| formula | space group | system | theory | remark | result | measured |
|---|---|---|---|---|---|---|
| In4GaBAs6 | #1 | neutral Ga antisite on the In site (site 1 of 4), 36-atom cell, from the pure elements | r2SCAN | - | formation energy -0.31 eV | - |
| Nb4W5Mo | #123 | Ta-on-Nb substitution (site 1 of 2), 6.25% Ta | r2SCAN | - | DOS within ~0.4 eV of E_F 0.556 states/eV per atom | - |
| MoCo2(001) slab | #63 | 8.2 Å film | SevenNet-l3i5 (machine-learned potential) | - | surface energy 2.73 J/m^2 | - |
| Ga2BAs2Sb | #8 | Zn-on-B substitution, 1 in 5 | MACE-MPA-0 (machine-learned potential) | - | ΔE_sub -1.05 eV | - |
| ZrP2O6F2 | #147 | neutral missing P atom, 33-atom cell | rev-vdW-DF2 | doubtful | total magnetization of the cell 5 Bohr magnetons | - |
| Ru(11-20) slab | #166 | 4.0 Å film | HSE06 | - | DOS within ~0.2 eV of E_F 0.785 states/eV per atom | - |
| La2Ga2Sn | #127 | Cd-on-Sn substitution, 1 in 6 | MS0 | doubtful: it includes the strain energy of another functional's geometry | ΔE_sub 0.67 eV | - |
| CaO3(010) slab | #41 | 9.1 Å film | HSE06 | - | mean distance to the closest neighbouring atom 1.660 Å; vertical distance between the film's topmost and bottommost nuclei 7.610 Å; smallest interatomic separation 1.424 Å | - |
| InGaAlAs3 | #5 | - | DD-r2SCANH | - | calculated largest energy gap near the Fermi level 1.492 eV; calculated energy separation between the highest filled and lowest empty states 1.492 eV | - |
| Ta3Mo3C4 | P4mm | (110) surface, 8.8 Å film | HSE06 | doubtful: it includes the strain energy of another functional's geometry | surface energy 1.73 J/m^2 | - |
| Zr2TiO6(100) slab | #136 | 9.5 Å film | r2SCAN+D3(BJ)-ATM | - | surface energy 1.30 J/m^2 | - |
| Rh5PtAl6 | #12 | Ga-on-Al substitution (next to 6 Al, 1 Pt and 7 Rh), 1 in 18 | HSE06 | - | DOS within ~0.4 eV of E_F 0.234 states/eV per atom | - |
| Sn4Ge4Se5Te3 | #6 | - | LDA | doubtful: it includes the strain energy of another functional's geometry | enthalpy of formation -0.25 eV/atom | - |
| Au | C2/m | (110) surface, 9.9 Å film | PBEsol | doubtful | E_vac − E_F 5.35 eV | Au (fcc, Fm-3m): work function 5.2 eV (single crystal, (110) face) |
| HfCoNiIn | #216 | - | PET-OMat-S (machine-learned potential) | - | isotropic aggregate V_P 4.479 km/s; S-wave velocity of the polycrystalline material 2.305 km/s; Debye temperature from elastic constants 308.9 K | - |
| L12 CoPt3 | - | Zn-on-Co substitution, 1 in 8 | r2SCAN+rVV10 | doubtful | ΔE_sub -0.88 eV | - |
| YO | R-3m | - | PBEsol | - | mean atomic volume 17.6 Å³/atom | - |
| ScZrZn2 | Fm-3m | neutral Zn-on-Sc antisite, 32-atom cell | HSE06 | - | DOS within ~0.4 eV of E_F 0.559 states/eV per atom | - |
| Y5RuIr4 | #123 | - | HSE12s | doubtful | DOS within ~0.2 eV of E_F 0.371 states/eV per atom | - |
| Ni6Sb | #123 | - | PBEsol | - | DOS within ~0.4 eV of E_F 1.358 states/eV per atom; spin polarization near the Fermi level -30.82 %; largest on-site spin moment 0.561 Bohr magnetons | - |
| ZrSHCl | R3m | neutral S vacancy, 28-atom cell | vdW-DF-C09 | - | calculated largest energy gap near the Fermi level 1.269 eV; calculated energy separation between the highest filled and lowest empty states 0.519 eV | - |
| Al3Ga3PAs2Sb3 | Cm | - | HSE12s | - | calculated band gap 0.99 eV | - |
| K4InBr5 | I4/m | - | HSE12s | - | calculated band gap 3.69 eV | - |
| Ru4Pt3 | I4/mmm | neutral Ru-on-Pt antisite (next to 8 Pt and 4 Ru), 35-atom cell, Ru-rich | BEEF-vdW | doubtful: it includes the strain energy of another functional's geometry | formation energy 0.28 eV | - |